Calculated properties

Within HSE, CsAg2TlSe2 (space group P-3m1) is found to have a calculated smallest direct gap of 0.995 eV and a hole mass (harmonic mean over directions) of 0.575 m_e.

Within GGA-PBEsol, orthorhombic Zr3GeP (space group Cmcm, no. 63) is found to have a lowest optical phonon at the zone centre (negative if imaginary) of 85.04 cm⁻¹.

orthorhombic Cs2Na2HfSe4 (space group C222, no. 21) was studied in MS2 (remark: doubtful: it includes the strain energy of another functional's geometry), where its energy of formation equals -1.33 eV/atom.

Within PET-OMat-S (machine-learned potential), YbScRh2Te2 (space group P-4m2) (+1% biaxial strain in the (001) plane) is found to have an energy relative to the unstrained cell of 2.413 meV/atom and a mean in-plane stress, positive in tension of 1.713 GPa.

HfAuZn4 (space group P6/mmm) was studied in MACE-MPA-0 (machine-learned potential), where its lowest optical phonon at the zone centre (negative if imaginary) equals 62.67 cm⁻¹.

Within vdW-DF-cx, rhombohedral nickel monoxide (NiO) (space group R3m, no. 160) is found to have a net moment of 0.87 μB/atom.

Cd2SiGeO6 (space group R-3) (R-3 order with 100% unlike pairs) was studied in HSE, where its calculated band gap equals 3.73 eV.

Xe (space group Fm-3m) (at 8 GPa) was studied in HSE06+BSE, where its refractive index at 589 nm with excitons equals 2.012. In the lab, Xe (solid, Fm-3m) at ambient pressure shows a refractive index of 1.49 (at 488 nm, 60 K).

Within mBEEF, orthorhombic Ti3MoCo2Si3 (space group Amm2, no. 38) (+2% equibiaxial strain in (001)) is found to have a density of states within about 0.2 eV of the Fermi level of 0.580 states/eV per atom.

monoclinic Nb6W (space group C2/m, no. 12) was studied in DFT-LDA, where its calculated band gap equals 0.00 eV.

orthorhombic MgCd3Ga5 (space group Fmm2, no. 42) was studied in r2SCAN-L, where its density of states within about 0.2 eV of the Fermi level equals 0.368 states/eV per atom.

Within GGA-PBEsol, trigonal Na3CrI6 (space group P-31c, no. 163) (remark: without LO-TO splitting) is found to have a top optical phonon of 229 cm-1.

rhombohedral V2Mn3CoSn2 (space group R3m, no. 160) was studied in r²SCAN, where its energy of formation equals 0.11 eV/atom.

tetragonal AgZn5 (space group P4/mmm, no. 123) was studied in PET-OMAD-S (machine-learned potential), where its volume equals 14.4 Å³/atom.

Within PET-OMAD-S (machine-learned potential), orthorhombic In7N3P3As (space group Imm2, no. 44) is found to have a volume of 21.0 Å³/atom.

rhombohedral MgIrF6 (space group R-3, no. 148) was studied in GGA-PBEsol, where its bulk modulus equals 24 GPa.